Computed values

Crystal, Symmetry, Case, Method, Remark, Result
WP2, Cmc21, "(010) surface, 22.3 Å film", PBE, -, density of states within about 0.2 eV of the Fermi level 0.285 states/eV per atom
TlAuP2 (thallium gold phosphide), "R3m, No. 160", -, PBEsol, -, density of states within about 0.2 eV of the Fermi level 0.605 states/eV per atom; mean Fermi velocity 5.959 10⁵ m/s
GaAl3N3P, P3m1, -, r2SCAN, -, density of states within about 0.2 eV of the Fermi level 0.051 states/eV per atom
CoCu intermetallic, "P-3m1, No. 164", "(10-10) surface, 6.5 Å thick layer", PBE, -, density of states within about 0.2 eV of the Fermi level 0.766 states/eV per atom; spin polarisation near the Fermi level -60.16 %; largest spin moment on one atom 1.745 μB
FePt2Ni intermetallic, "Pmmm, No. 47", "(110) surface, 8.6 Å thick layer", optB88-vdW, -, density of states within about 0.2 eV of the Fermi level 1.080 states/eV per atom; spin polarisation near the Fermi level -50.35 %; largest spin moment on one atom 3.168 μB
WMo intermetallic, "Cmmm, No. 65", -, PBE, -, density of states within about 0.2 eV of the Fermi level 0.543 states/eV per atom; mean Fermi velocity 7.577 10⁵ m/s
Ti2CN, "R-3m, No. 166", "(11-20) surface, 7.6 Å thick layer", PBE, -, density of states within about 0.2 eV of the Fermi level 0.349 states/eV per atom
Ru, -, "(0001) surface slab, thickness of about 11 Å, with substitution of the outermost Ru by Ir", PBE, -, density of states within about 0.2 eV of the Fermi level 1.105 states/eV per atom
ZrTiSi2 (zirconium titanium silicide), "Pmn2_1, No. 31", -, rev-vdW-DF2, -, density of states within about 0.2 eV of the Fermi level 0.284 states/eV per atom
Na6ZnGe2 (sodium zinc germanide), "C2/m, No. 12", -, PBEsol, -, density of states within about 0.2 eV of the Fermi level 0.098 states/eV per atom
PtCu2 intermetallic, "Immm, No. 71", "(010) surface, 9.2 Å thick layer", r2SCAN, -, density of states within about 0.2 eV of the Fermi level 0.501 states/eV per atom
PdNi intermetallic, -, "(110) surface slab, approximately 9 Å thick, {100} in cubic notation, with platinum replacing the outermost palladium", PBEsol, -, density of states within about 0.2 eV of the Fermi level 1.622 states/eV per atom; spin polarisation near the Fermi level -63.42 %; largest spin moment on one atom 0.838 μB
HfTiGeSi3, C2, "(100) surface, 6.4 Å film", LDA, -, density of states within about 0.2 eV of the Fermi level 0.574 states/eV per atom
CrB (chromium boride), "Cmcm, No. 63", "(001) surface, 8.7 Å thick layer", PBE, doubtful, density of states within about 0.2 eV of the Fermi level 0.965 states/eV per atom
Cu, -, "(111) surface slab, thickness of about 10 Å, with substitution of the outermost Cu by Ni", PBE, -, density of states within about 0.2 eV of the Fermi level 1.024 states/eV per atom; spin polarisation near the Fermi level -53.02 %; largest spin moment on one atom 0.410 μB
HfTa2Ge6 (hafnium tantalum germanide), "C222, No. 21", "(001) surface, 13.7 Å thick layer", PBEsol, -, density of states within about 0.2 eV of the Fermi level 0.557 states/eV per atom
epsilon-Cu3Sn, "Pmmn, No. 59", "(100) surface, 4.3 Å thick layer", r2SCAN, -, density of states within about 0.2 eV of the Fermi level 0.497 states/eV per atom
ScGe (scandium germanide), "Cmcm, No. 63", -, SCAN, -, density of states within about 0.2 eV of the Fermi level 0.472 states/eV per atom; mean Fermi velocity 4.834 10⁵ m/s
V2RuFe, P4/mmm, -, PBE, -, density of states within about 0.2 eV of the Fermi level 1.172 states/eV per atom; mean Fermi velocity 2.290 10⁵ m/s; spin polarisation near the Fermi level 42.38 %; largest spin moment on one atom 1.376 μB
Nb4N5 (niobium nitride), "I4/m, No. 87", "(001) surface, 8.6 Å thick layer", PBEsol, -, density of states within about 0.2 eV of the Fermi level 0.382 states/eV per atom
NiAl5 intermetallic, "C2/m, No. 12", "(100) surface, 6.7 Å thick layer", LDA, -, density of states within about 0.2 eV of the Fermi level 0.466 states/eV per atom
alpha-Hf, -, "(10-10) surface, 10.9 Å thick layer", PBEsol, -, density of states within about 0.2 eV of the Fermi level 1.258 states/eV per atom
Zr2CSn MAX phase, P63/mmc, "(11-20) surface, 6.7 Å film", r2SCAN, -, density of states within about 0.2 eV of the Fermi level 0.600 states/eV per atom
rock-salt ScN, Fm-3m, "(001) surface, 13.4 Å film", PBEsol, -, density of states within about 0.2 eV of the Fermi level 0.017 states/eV per atom
PtCoO2 delafossite, -, "(11-20) surface, 8.4 Å thick layer", PBEsol, -, density of states within about 0.2 eV of the Fermi level 0.557 states/eV per atom
TiTaC2 (titanium tantalum carbide), "R-3m, No. 166", "(10-10) surface, 3.6 Å thick layer", LDA, -, density of states within about 0.2 eV of the Fermi level 0.374 states/eV per atom
AlB2-type MgB2, -, "(11-20) surface, 4.6 Å thick layer", r2SCAN, -, density of states within about 0.2 eV of the Fermi level 0.458 states/eV per atom
Li2AgSn2, I41/amd, "(001) surface, 19.8 Å film", PBE+D3(BJ), -, density of states within about 0.2 eV of the Fermi level 0.379 states/eV per atom
Ti2SiGe, C2/m, "(100) surface, 8.7 Å film", WC, -, density of states within about 0.2 eV of the Fermi level 0.734 states/eV per atom
WMoN (tungsten molybdenum nitride), "Imma, No. 74", "(110) surface, 7.4 Å thick layer", PBE, -, density of states within about 0.2 eV of the Fermi level 0.588 states/eV per atom
face-centered cubic Ti, -, "(110) surface, 14.3 Å thick layer", PBE, -, density of states within about 0.2 eV of the Fermi level 1.573 states/eV per atom
MnTe2 (manganese telluride), -, "(001) surface slab, thickness of about 8 Å, with substitution of the outermost Mn by Sn", LDA, -, density of states within about 0.2 eV of the Fermi level 0.508 states/eV per atom; spin polarisation near the Fermi level 16.34 %; largest spin moment on one atom 3.489 μB